DFT results

[r2SCAN] B1 rubidium bromide: cell length a = 6.927 angstrom, D_calc = 3.305 g cm⁻³, average distance from each atom to its closest neighbor = 3.463 angstrom, min. internuclear distance = 3.463 angstrom; vs experimental value: a = 6.86 Å, density 3.358 g/cm³ (273 K)
[PBEsol] Hf₂O₈SnTi (Immm): cell length a = 6.300 angstrom, lattice constant b = 6.686 angstrom, c-axis lattice parameter = 6.741 angstrom
[PBE] alpha-chromium, substitutional Mo, site fraction 1/32 (remark: doubtful): cell length a = 2.858 angstrom, average distance from the dopant site to its 8 nearest neighbors = 2.516 angstrom, ΔV/V (per-atom volumes) = 1.324 %
[PBEsol] PbS₂Sn (R-3m), substitutional Se impurity at the S site, site fraction 1/14: cell length a = 4.114 angstrom, average distance from the dopant site to its 6 nearest neighbors = 2.973 angstrom, ΔV/V (per-atom volumes) = 0.885 %
[PBEsol] CdPbS₂ (R-3m), substitutional Sb impurity at the Pb site, site fraction 1/7: cell length a = 3.994 angstrom, c-axis lattice parameter = 19.49 angstrom, average distance from the dopant site to its 6 nearest neighbors = 2.799 angstrom, ΔV/V (per-atom volumes) = -0.556 %
[PBEsol] SmAgCu4 (F-43m), Au substituting for Ag, 1 in 4 (remark: not the ground state): cell length a = 7.100 angstrom, average distance from the dopant site to its 16 nearest neighbors = 2.974 angstrom, ΔV/V (per-atom volumes) = -0.174 %
[r2SCAN] BrCs₂I₅Sn (I4mm): cell length a = 8.315 angstrom, c-axis lattice parameter = 11.67 angstrom
[PBE] Cs₃O₈ScV₂ (P-3m1): cell length a = 5.973 angstrom, c-axis lattice parameter = 8.474 angstrom
[PBEsol] Au₅Sb (R32), substitutional P impurity at the Sb site, site fraction 1/4: cell length a = 5.146 angstrom, c-axis lattice parameter = 14.04 angstrom, average distance from the dopant site to its 12 nearest neighbors = 2.936 angstrom, ΔV/V (per-atom volumes) = -1.326 %
[PBEsol] GeSi5N8 (Pm), S substituting for N (site 7 of 8), 1 in 16: cell length a = 7.829 angstrom, lattice constant b = 2.980 angstrom, c-axis lattice parameter = 7.916 angstrom, average distance from the dopant site to its 3 nearest neighbors = 2.156 angstrom, ΔV/V (per-atom volumes) = 4.705 %
[PBEsol] HgTe (F-43m): cell length a = 6.510 angstrom, D_calc = 7.900 g cm⁻³, average distance from each atom to its closest neighbor = 2.819 angstrom, mean nearest-neighbour (NN) distance of mercury for a coordination number of 4 = 2.819 angstrom; vs experimental value: a = 6.461 Å (zinc-blende), density 8.17 g/cm³
[r2SCAN] B₂Os₂Th (Fddd), substitutional Ir impurity at the Os site, 25% Ir-doped: cell length a = 6.473 angstrom, lattice constant b = 9.144 angstrom, c-axis lattice parameter = 10.24 angstrom, average distance from the dopant site to its 4 nearest neighbors = 2.154 angstrom, ΔV/V (per-atom volumes) = -0.081 %